DFT results

r2SCAN meta-GGA predicts that TiNb$_2$Rh$_3$ [Cmmm, orthorhombic] has a states at the Fermi level per eV per atom of its element (Ti 3d) of 1.32, a states at the Fermi level per eV per atom of its element (Nb 4d) of 0.78 and a states at the Fermi level per eV per atom of its element (Rh 4d) of 0.39.

r2SCAN meta-GGA predicts that ZnIn$_{14}$Ga [Cmmm, orthorhombic] has a states at the Fermi level per eV per atom of its element (Zn 3d) of 0.007, a states at the Fermi level per eV per atom of its element (In 5s) of 0.14, a states at the Fermi level per eV per atom of its element (In 5p) of 0.31, a states at the Fermi level per eV per atom of its element (Ga 4s) of 0.14 and a states at the Fermi level per eV per atom of its element (Ga 4p) of 0.34.

r2SCAN meta-GGA predicts that La$_{10}$Sn$_3$As$_3$ [P-62m, hexagonal] has a states at the Fermi level per eV per atom of its element (La 5d) of 0.97, a states at the Fermi level per eV per atom of its element (La 4f) of 0.086, a states at the Fermi level per eV per atom of its element (Sn 5s) of 0.013, a states at the Fermi level per eV per atom of its element (Sn 5p) of 0.22, a states at the Fermi level per eV per atom of its element (As 4s) of 0.008 and a states at the Fermi level per eV per atom of its element (As 4p) of 0.062.

r2SCAN meta-GGA predicts that Ca$_2$Pt$_3$Au$_4$ [Fmmm, orthorhombic] has a states at the Fermi level per eV per atom of its element (Ca 3d) of 0.15, a states at the Fermi level per eV per atom of its element (Pt 5d) of 0.33 and a states at the Fermi level per eV per atom of its element (Au 5d) of 0.061.

r2SCAN meta-GGA gives Sc$_4$RhPd$_2$Au [R-3m, rhombohedral] a states at the Fermi level per eV per atom of its element (Sc 3d) of 0.63, a states at the Fermi level per eV per atom of its element (Rh 4d) of 0.27, a states at the Fermi level per eV per atom of its element (Pd 4d) of 0.20 and a states at the Fermi level per eV per atom of its element (Au 5d) of 0.12.

r2SCAN meta-GGA predicts that OsTe2 [Pa-3] has a states at the Fermi level per eV per atom of its element (Os 5d) of 0.032, a states at the Fermi level per eV per atom of its element (Te 5s) of 0.00 and a states at the Fermi level per eV per atom of its element (Te 5p) of 0.006.

r2SCAN meta-GGA gives ordered CaIn$_{0.5}$Ga$_{0.5}$ [P4/mmm, tetragonal] a states at the Fermi level per eV per atom of its element (Ca 3d) of 0.29, a states at the Fermi level per eV per atom of its element (In 5s) of 0.049, a states at the Fermi level per eV per atom of its element (In 5p) of 0.42, a states at the Fermi level per eV per atom of its element (Ga 4s) of 0.038 and a states at the Fermi level per eV per atom of its element (Ga 4p) of 0.49.

r2SCAN meta-GGA predicts that VRhPt$_4$ [Cmc2$_1$, orthorhombic] has a states at the Fermi level per eV per atom of its element (V 3d) of 0.89, a states at the Fermi level per eV per atom of its element (Rh 4d) of 0.99 and a states at the Fermi level per eV per atom of its element (Pt 5d) of 0.61.

r2SCAN meta-GGA gives La$_5$IrIn [P4/mmm, tetragonal] a states at the Fermi level per eV per atom of its element (La 5d) of 1.12, a states at the Fermi level per eV per atom of its element (La 4f) of 0.14, a states at the Fermi level per eV per atom of its element (Ir 5d) of 0.34, a states at the Fermi level per eV per atom of its element (In 5s) of 0.008 and a states at the Fermi level per eV per atom of its element (In 5p) of 0.33.

r2SCAN meta-GGA gives ScAg$_2$Zn$_9$ [R-3m, rhombohedral] a states at the Fermi level per eV per atom of its element (Sc 3d) of 0.91, a states at the Fermi level per eV per atom of its element (Ag 4d) of 0.037 and a states at the Fermi level per eV per atom of its element (Zn 3d) of 0.006.

r2SCAN meta-GGA gives Y$_2$RuGa$_3$ [R-3m, rhombohedral] a states at the Fermi level per eV per atom of its element (Y 4d) of 0.61, a states at the Fermi level per eV per atom of its element (Ru 4d) of 1.32, a states at the Fermi level per eV per atom of its element (Ga 4s) of 0.026 and a states at the Fermi level per eV per atom of its element (Ga 4p) of 0.27.

r2SCAN meta-GGA predicts that La$_5$Sn$_3$As [P6$_3$/mcm, hexagonal] has a states at the Fermi level per eV per atom of its element (La 5d) of 0.17, a states at the Fermi level per eV per atom of its element (La 4f) of 0.011, a states at the Fermi level per eV per atom of its element (Sn 5s) of 0.003, a states at the Fermi level per eV per atom of its element (Sn 5p) of 0.053, a states at the Fermi level per eV per atom of its element (As 4s) of 0.001 and a states at the Fermi level per eV per atom of its element (As 4p) of 0.026.